Task: estimate the r2SCAN+U+rVV10 result for CsBaFe₂Br₈ (cesium barium iron bromide) in P1.
Answer: net magnetic moment μ 0.0 μ_B/atom

Task: estimate the r2SCAN+rVV10 result for C₆H₁₆GaNO in P2₁.
Answer: splitting of the top two valence bands 0.00 eV